First-principles data

[PBEsol] Cu4AuGd (F-43m, no. 216), point defect Cu_Au[0], 24-atom supercell: density of states within about 0.4 eV of the Fermi level = 0.500 states/eV per atom, spin polarisation near the Fermi level = -10.00 %, net spin moment of the cell = 28.58 μB, largest spin moment on one atom = 6.994 μB
[PBEsol] NiAl7Pd6Pt2La4 (C2, no. 5), near configuration: density of states within about 0.4 eV of the Fermi level = 0.707 states/eV per atom, interaction energy of the pair (negative for attraction) = -0.062 eV
[HSE06] AgZr4 (I4/mmm, no. 139), point defect Au_Ag, site fraction 1/5: density of states within about 0.4 eV of the Fermi level = 0.801 states/eV per atom
[AM05] Sn4AgAuNiCo (Cm, no. 8): density of states within about 0.4 eV of the Fermi level = 0.569 states/eV per atom
[r2SCAN+SOC] Ni2HfSi2 (I4/mmm, no. 139), point defect Ta_Hf, site fraction 1/9: density of states within about 0.4 eV of the Fermi level = 0.508 states/eV per atom
[r2SCAN+rVV10] Ni5CoSi6 (Pmm2, no. 25), point defect V_Si[0] (site 4 of 6), 48-atom supercell: density of states within about 0.4 eV of the Fermi level = 0.234 states/eV per atom, spin polarisation near the Fermi level = -9.43 %, net spin moment of the cell = 2.886 μB, largest spin moment on one atom = 1.566 μB
[r²SCAN] kotulskite (PdTe), point defect Ge_Te, site fraction 1/16: density of states within about 0.4 eV of the Fermi level = 0.504 states/eV per atom
[PBEsol] Zr3GeN2 (P63/mmc, no. 194): density of states within about 0.4 eV of the Fermi level = 0.339 states/eV per atom
[r2SCAN+rVV10] Ni2CoSb (P4/mmm, no. 123), point defect V_Co[0], 32-atom supercell: density of states within about 0.4 eV of the Fermi level = 0.816 states/eV per atom
[r2SCAN-L] CoVZr (Imma, no. 74): density of states within about 0.4 eV of the Fermi level = 1.092 states/eV per atom
[LDA] BiInMg14 (P4/mmm, no. 123), point defect V_Mg[0] (site 5 of 5), 32-atom supercell: density of states within about 0.4 eV of the Fermi level = 0.383 states/eV per atom
[r²SCAN] Nb5Se4 (I4/m, no. 87), point defect Ti_Nb (7-fold site), site fraction 1/15: density of states within about 0.4 eV of the Fermi level = 0.521 states/eV per atom
[LDA] L12 Pt3Mn (Pm-3m, no. 221), point defect Ga_Mn, site fraction 1/8: density of states within about 0.4 eV of the Fermi level = 0.798 states/eV per atom, spin polarisation near the Fermi level = 36.77 %, net spin moment of the cell = 28.58 μB, largest spin moment on one atom = 3.631 μB
[WC] SnCu4Ag (F-43m, no. 216), point defect In_Sn, site fraction 1/4: density of states within about 0.4 eV of the Fermi level = 0.370 states/eV per atom
[HSE06+D3(BJ)] TiSn2TaSe8 (C2/m), neutral Sn-on-Se antisite (site 3 of 4), 24-atom cell: density of states within about 0.4 eV of the Fermi level = 0.272 states/eV per atom
[PBEsol] Ti2Hf2GeSi7 (C2, no. 5), point defect As_Ge, site fraction 1/4: density of states within about 0.4 eV of the Fermi level = 0.320 states/eV per atom
[HSE06] SnNiNb (P63/mmc, no. 194), point defect Zn_Sn, site fraction 1/12: density of states within about 0.4 eV of the Fermi level = 0.415 states/eV per atom
[MS-PBEl] InPt2Pu2 (P4/mbm, no. 127) (remark: not the ground state): density of states within about 0.4 eV of the Fermi level = 2.628 states/eV per atom, spin polarisation near the Fermi level = 78.97 %, largest spin moment on one atom = 5.054 μB
[SCAN+rVV10] L10 NiPt (P4/mmm), As substituting for Ni, 25% As: density of states within about 0.4 eV of the Fermi level = 0.745 states/eV per atom, spin polarisation near the Fermi level = -47.78 %, net spin moment of the cell = 3.564 μB, largest spin moment on one atom = 0.942 μB
[r2SCAN+rVV10] Al6CoRu5 (Cmmm, no. 65): density of states within about 0.4 eV of the Fermi level = 0.703 states/eV per atom
[HSE12s] AuPd2Te6 (P-31m, no. 162), point defect V_Te[0], 27-atom supercell (remark: doubtful: the cells may differ in a second way, such as a distortion that only some of them made, so their differences needn't come from the stated change): density of states within about 0.4 eV of the Fermi level = 0.344 states/eV per atom
[HISS] Rh3Si (I4/mcm, no. 140): density of states within about 0.4 eV of the Fermi level = 0.527 states/eV per atom
[rev-vdW-DF2] In2Sr6NF (Fm-3m, no. 225), point defect Ga_In, site fraction 1/8: density of states within about 0.4 eV of the Fermi level = 0.640 states/eV per atom
[r2SCAN+SOC] GaRh2LaGe (I4mm, no. 107), point defect V_La[0], 25-atom supercell: density of states within about 0.4 eV of the Fermi level = 0.444 states/eV per atom
[HSE06] Sr2Cu4SnGe3 (P-4m2): density of states within about 0.4 eV of the Fermi level = 0.354 states/eV per atom
[PBEsol] Mn5Si3-type Zr5Si3 (P63/mcm, no. 193), point defect Mo_Zr (8-fold site), site fraction 1/20: density of states within about 0.4 eV of the Fermi level = 0.541 states/eV per atom
[SCAN+rVV10] Mo5Nb2Ti (I4/mmm, no. 139): density of states within about 0.4 eV of the Fermi level = 0.769 states/eV per atom
[PBEsol] TiNiCo2Al10 (I4/mmm): density of states within about 0.4 eV of the Fermi level = 0.427 states/eV per atom
[r²SCAN] ZnNi9Ti2 (P4/mmm, no. 123) (remark: doubtful): density of states within about 0.4 eV of the Fermi level = 0.599 states/eV per atom
[r²SCAN] Ti2CoAl (I4/mmm): density of states within about 0.4 eV of the Fermi level = 0.831 states/eV per atom, spin polarisation near the Fermi level = 17.18 %, largest spin moment on one atom = 1.162 μB
[MS-PBEl] NiMoTi2 (Fm-3m, no. 225): density of states within about 0.4 eV of the Fermi level = 0.616 states/eV per atom
[PBEsol] Bi4Ag3MgSr2 (C222, no. 21), point defect Hf_Sr, site fraction 1/6: density of states within about 0.4 eV of the Fermi level = 0.257 states/eV per atom